compound & system & theory & remark & result \\
\hline
Zr dopant on the interfacial Ni site of the NiGe(010)/Ge(001) contact & 1.55×10¹⁴ per cm² & r2SCAN & another sort of site lies lower; a lone dopant may differ; an idealized interface; this method failed its lab check & energy relative to the main interface site (in place of Ge, in the interior of Ge) 2.58 eV; energy relative to the main interface site (in place of Ni, in the second atomic layer of NiGe) 0.00 eV; energy relative to the main interface site (in place of Ni, in the third atomic layer of NiGe) 0.82 eV; energy relative to the main interface site (in place of Ge, in the third atomic layer of NiGe) -0.04 eV; energy relative to the main interface site (in place of Ni, in the interior of NiGe) 1.40 eV; energy relative to the main interface site (in place of Ge, in the interior of NiGe) 0.52 eV \\
Ge→C substitution at the PdGe(001)/Ge(111) junction interface & 1.2×10¹⁴ per cm² & r2SCAN & another sort of site lies lower; an idealized interface; this method failed its lab check & energy relative to the main interface site (in place of Pd, in the interior of PdGe) 1.08 eV \\
Si→In substitution at the NiSi2(001)/Si(001) junction interface & 1.69×10¹⁴ per cm² & HSE06 & an idealized interface; the same calculation in r2SCAN failed its lab check & energy relative to the main interface site (in place of Si, in the interior of Si) 1.04 eV; energy relative to the main interface site (in place of Si, in the third atomic layer of Si) 0.56 eV; energy relative to the main interface site (in place of Si, in the second atomic layer of NiSi2) 0.00 eV; energy relative to the main interface site (in place of Si, in the interior of NiSi2) 0.23 eV \\
C in place of Si at the interface of NiSi(100) on Si(111) & 1.3×10¹⁴ per cm² & HSE06 & another sort of site lies lower; the contact is strongly strained; an idealized interface; the same calculation in r2SCAN failed its lab check & energy relative to the main interface site (in place of Si, in the interior of Si) 0.29 eV; energy relative to the main interface site (in place of Si, in the third atomic layer of Si) 0.14 eV; energy relative to the main interface site (in place of Si, in the second atomic layer of Si) 0.00 eV; energy relative to the main interface site (as an interstitial, in the interface) -0.36 eV; energy relative to the main interface site (in place of Si, in the interior of NiSi) 2.61 eV \\
Al in place of Si at the interface of Er3Si5(11-21) on Si(001) & 1.69×10¹⁴ per cm² & HSE06 & another sort of site lies lower; an idealized interface; the same calculation in r2SCAN failed its lab check & energy relative to the main interface site (in place of Si, in the interior of Si) 1.33 eV; energy relative to the main interface site (in place of Si, in the third atomic layer of Si) 0.93 eV; energy relative to the main interface site (in place of Si, in the third atomic layer of Er3Si5) 0.00 eV; energy relative to the main interface site (as an interstitial, in the interface) -0.20 eV; energy relative to the main interface site (in place of Si, in the interior of Er3Si5) -0.04 eV \\
SiO2/Si(111):Ge_Si, interface site, graded model & 1.95×10¹⁴ per cm² & r2SCAN & energies inside the oxide are probably several eV too high; an idealized interface; this method failed its lab check & energy relative to the main interface site (in place of O, in the interior of SiO2) 2.80 eV \\
C in place of Si at the interface of NiSi2(111) on Si(111), type B & 1.95×10¹⁴ per cm² & r2SCAN & another sort of site lies lower; a lone dopant may differ; an idealized interface; this method failed its lab check & energy relative to the main interface site (in place of Si, in the interior of Si) -0.02 eV; energy relative to the main interface site (in place of Si, in the sixth atomic layer of Si) -0.01 eV; energy relative to the main interface site (in place of Si, in the third atomic layer of Si) 0.02 eV; energy relative to the main interface site (in place of Si, in the second atomic layer of Si) 0.01 eV; energy relative to the main interface site (in place of Si, in the first atomic layer of Si) 0.00 eV; energy relative to the main interface site (as an interstitial, in the interior of NiSi2) 1.69 eV \\
interfacial chlorine interstitial in the CoSi2(001)/Si0.5Ge0.5(001) contact & 1.62×10¹⁴ per cm² & HSE06 & the contact is strongly strained; a lone dopant may differ; an idealized interface; the same calculation in r2SCAN failed its lab check & energy relative to the main interface site (as an interstitial, in the interior of Si0.5Ge0.5) 1.20 eV; energy relative to the main interface site (as an interstitial, in the interface) 0.00 eV; energy relative to the main interface site (as an interstitial, in the interior of CoSi2) 1.90 eV \\
Bi substituting for Si at the CoSi2(001)/Si(001) interface with a half monolayer of Co & 1.69×10¹⁴ per cm² & r2SCAN & the contact is strongly strained; an idealized interface; this method failed its lab check & energy relative to the main interface site (in place of Si, in the interior of Si) 1.05 eV; energy relative to the main interface site (in place of Si, in the seventh atomic layer of Si) 0.94 eV; energy relative to the main interface site (in place of Si, in the third atomic layer of Si) 0.61 eV; energy relative to the main interface site (in place of Si, in the second atomic layer of Si) 0.43 eV; energy relative to the main interface site (in place of Si, in the first atomic layer of Si) 0.33 eV; energy relative to the main interface site (in place of Si, in the second atomic layer of CoSi2) 0.00 eV \\
Cl as an interstitial at the interface of TiSi(010) on Si(110) & 1.59×10¹⁴ per cm² & r2SCAN & another sort of site lies lower; the contact is strongly strained; a lone dopant may differ; an idealized interface; this method failed its lab check & energy relative to the main interface site (as an interstitial, in the interior of Si) 2.05 eV; energy relative to the main interface site (as an interstitial, in the interface) 0.00 eV; energy relative to the main interface site (in place of Si, in the first atomic layer of Si) -1.03 eV; energy relative to the main interface site (as an interstitial, in the interior of TiSi) 4.15 eV; energy relative to the main interface site (in place of Si, in the interior of TiSi) 1.88 eV \\
substitutional Bi on the Ge/Si site at the CoSi2(001)/Si0.5Ge0.5(001) interface & 1.62×10¹⁴ per cm² & r2SCAN & the contact is strongly strained; a lone dopant may differ; an idealized interface; this method failed its lab check & energy relative to the main interface site (in place of Si, in the first atomic layer of CoSi2) 0.00 eV; energy relative to the main interface site (in place of Si, in the interior of CoSi2) 1.79 eV \\
Cd in place of Ga or In at the interface of In0.25Ga0.75N on GaN(0001) & 2.85×10¹⁴ per cm² & HSE06 & a nearly equal site gives another shift & energy relative to the main interface site (in place of Ga, in the interior of GaN) 0.21 eV; energy relative to the main interface site (in place of Ga, in the first atomic layer of GaN) 0.01 eV; energy relative to the main interface site (in place of In, in the second atomic layer of In0.25Ga0.75N) 0.00 eV; energy relative to the main interface site (in place of In, in the interior of In0.25Ga0.75N) -0.05 eV \\